Task: estimate the rev-vdW-DF2 result for the band of the Si-O stretch of OH bonded to Hf and Si (one mode per cell) at the reacting site after the step O-H* + HfCl4 → O-HfCl3* + HCl on hydroxylated (101) face of α-cristobalite SiO2 with 4.9 OH nm⁻² present as single silanols (1.6 nm² per periodic cell) (remark: such values missed their lab check in r2SCAN+rVV10; the product may have lower forms; less sure, as it couples to atoms that were held).
Answer: harmonic frequency ω 799 1/cm